DFT results

Compound  Symmetry  Case  Functional  Remark  Result
tetragonal Sc₂YN₃  P4/nmm  -  MS-PBEl  doubtful  electron effective mass 0.22 mₑ
tetragonal AgCoTi₄  P4/mmm  -  MACE-MPA-0 (machine-learned potential)  without LO-TO splitting  highest-frequency Γ mode without LO–TO splitting 298 1/cm
monoclinic Sn₂AgSb₃  Cc  neutral vacancy on the Sn sublattice (site 1 of 2), cell size N_atoms = 36  DFT-PBEsol  -  max. displacement of host atoms 2.483 angstrom
orthorhombic BiNi₂ZrSc₄  Fmmm  Sn-for-Bi substitution, 1/4 substitution  r2SCAN+SOC  doubtful: it includes the strain energy of another functional's geometry  energy of substitution -0.08 eV
trigonal Ti₂ZrN₃  P-3m1  neutral vacancy on the N sublattice (site 2 of 4), 48-atom cell, μi = μi(pure element)  DFT (r2SCAN)  -  energy of formation 3.03 eV
Zr6IrCu5  Cmmm  (010) surface, 20.4 Å film  r2SCAN+SOC  -  WF 3.73 eV
tetragonal Al₄Ga₂PdLa  P4/mmm  -  HSEsol  -  electronic DOS in a window of about ±0.4 eV centered on the Fermi energy 0.180 states/eV per atom
Mg2CuF8  C2/m  -  SevenNet-l3i5 (machine-learned potential)  -  V/N 11.6 Å³ per atom